## orthorhombic rubidium thallium fluoride RbTlF2 in Amm2
PBEsol results
cell volume per atom: 22.6 Å³/atom

## rhombohedral ordered AlP0.2Sb0.8 in R3m
HSE06 results
cell volume per atom: 27.5 Å³/atom

## CaNiCl6 in R-3
LDA results
cell volume per atom: 20.8 Å³/atom

## tetragonal In3N2As in I-4m2
r2SCAN results
cell volume per atom: 19.2 Å³/atom